Simulation summary

[r2SCAN+U] BaNi2Sc8O15 [No. 36]: incompressibility = 155 GPa